Calculated properties

## CaIrAl3Ga3 in P4mm
DFT-r2SCAN results
remark: doubtful
formation energy referenced to the P4/mmm phases of CaIrGa6 and CaIrAl6: -30.24 meV/atom